First-principles data

In3Al8Sb12As (P1), (1-32) surface / r2SCAN / surface energy 0.5 J/m²
Ni5Cu6 (C2/m), (112) surface / r2SCAN / surface energy 1.8 J/m²
B2 NiGa(1 1 0) slab, NSP calculation / PBEsol / surface energy 1.3 J/m²
monoclinic BiAl(BO3)2(1 1 1) slab (C2) / r2SCAN / surface energy 0.9 J/m²
Ag2SiS3 (Cmc21), (100) surface / r2SCAN+rVV10 / surface energy 0.3 J/m²
CuMgInTe3 (Cm), (111) surface / r2SCAN+rVV10 / surface energy 0.5 J/m²
monoclinic Pt2Bi3Sb(1 0 0) slab (P2_1) / r2SCAN+rVV10 / surface energy 0.8 J/m²
orthorhombic GdCoGa2(1 3 1) slab (Cmmm) / r2SCAN / surface energy 1.3 J/m²
cubic ordered W0.25Mo0.75(2 2 1) slab (Fm-3m) / r2SCAN / surface energy 3.3 J/m²
body-centered cubic Ba(3 1 0) slab / r2SCAN / surface energy 0.4 J/m²
tetragonal MgGaVO4(2 1 0) slab (P4_122) / r2SCAN+U / surface energy 1.7 J/m²
TiAs (P63/mmc), (10-12) surface / r2SCAN+rVV10 / surface energy 1.6 J/m²
ScFe2SiC (Cmcm), (112) surface / r2SCAN / surface energy 1.9 J/m²
orthorhombic Ag16Sn7TcTe8S16(0 1 0) slab (Fmm2) / r2SCAN+rVV10 / surface energy 0.4 J/m²
orthorhombic Al5Si(0 0 1) slab (Cmmm) / r2SCAN / surface energy 1.0 J/m²
orthorhombic Sc2ZrN3(1 0 3) slab (Immm) / r2SCAN / surface energy 1.5 J/m²
orthorhombic ZnHfN2(0 1 0) slab (Pna2_1) / r2SCAN / surface energy 1.8 J/m²
monoclinic NaSi(2 0 1) slab (C2/c) / r2SCAN (remark: perhaps lowered by a distortion) / surface energy 0.3 J/m²
orthorhombic Hf3Ni2Si3(0 1 0) slab (Cmcm), NSP calculation / LDA / surface energy 2.3 J/m²
cubic Zr3Cu2Zn(1 0 0) slab (Fd-3m) / r2SCAN / surface energy 1.8 J/m²
Na2SnSe3 (Cc), (20-1) surface / r2SCAN+rVV10 / surface energy 0.4 J/m²
triclinic PtTe7Se32(1 0 1) slab (P1) / r2SCAN+rVV10 / surface energy 0.2 J/m²
monoclinic Gd24ScGa7O48(1 1 1) slab (Cm) / r2SCAN / surface energy 1.3 J/m²
orthorhombic CoGe2(2 1 0) slab (Cmce), NSP calculation / r2SCAN / surface energy 1.2 J/m²